Calculated properties

compound & case & method & remark & result \\
\hline
Si(001) 2×1 surface with the first layer replaced by Ge, without co-adsorbates & reaction SiH2CH3* → SiH(CH3)* + H* (decomposition of an adsorbed fragment; the group's H moves to a surface Ge atom that is three or more bonds from its site, and its Si atom bonds to a surface Ge atom that is two bonds from its site) at the two atoms of one dimer (Ge-SiH2CH3 and Ge-H), slab model with a 2.36 nm² lateral cell & transition-state theory on r2SCAN+rVV10 & this method missed its lab check on barriers; a state with two lone dangling bonds may have a lower, spin-polarized form; the saddle may be that of another motion & log₁₀ of the first-order rate constant for barrier crossing at 400 °C, in s⁻¹ 1.9; log₁₀ of the first-order rate constant for barrier crossing at 600 °C, in s⁻¹ 4.4; log₁₀ of the first-order rate constant for barrier crossing at 800 °C, in s⁻¹ 5.9; log₁₀ of the first-order rate constant for barrier crossing at 1000 °C, in s⁻¹ 7.0 \\
H-covered Si(001)-2×1, strained by −3.0% in its plane & reaction Si2H6(g) + H* → SiH3* + SiH4(g) (exchange with a surface group; the molecule's Si atom gives one of its own H atoms to the leaving group, and takes the surface's) at a surface Si atom, 2.22 nm² cell & transition-state theory on ωB97M-V//r2SCAN+rVV10 & not checked against measurements & log10 k (s⁻¹) for barrier crossing from the adsorbed state, 800 °C 4.2; log10 k (s⁻¹) for barrier crossing from the adsorbed state, 1000 °C 5.5 \\
hydroxylated α-cristobalite SiO$_{2}$(101) with 4.9 single silanols per nm² & reaction O-Hf(NEt2)3* + H2S → O-Hf(NEt2)2(SH)* + HNEt2 (co-reactant's ligand exchange; following O-H* + Hf(NEt2)4 → O-Hf(NEt2)3* + HNEt2; the grafted Hf is bonded to one O and one OH of the surface), slab model with a 1.63 nm² lateral cell & transition-state theory on rev-vdW-DF2//r2SCAN+rVV10 & r2SCAN+rVV10 missed its lab check on barriers; a higher saddle may lie on the way; a lower path may exist & log10 k (s⁻¹) for barrier crossing from the adsorbed state, 300 °C 5.8; log10 k (s⁻¹) for barrier crossing from the adsorbed state, 400 °C 6.9 \\
2×1 H/Si(001) surface with one C atom dimerized with the first atom & reaction H* + H* → H2(g) (recombinative desorption) at neighbouring atoms of two dimers in one row (Si-H and Si-H), slab model with a 2.36 nm² lateral cell & transition-state theory on r2SCAN+rVV10 & this method missed its lab check on barriers & log₁₀ of the first-order rate constant for barrier crossing at 400 °C, in s⁻¹ -3.4; log₁₀ of the first-order rate constant for barrier crossing at 600 °C, in s⁻¹ 0.6; log₁₀ of the first-order rate constant for barrier crossing at 800 °C, in s⁻¹ 3.2; log₁₀ of the first-order rate constant for barrier crossing at 1000 °C, in s⁻¹ 5.0 \\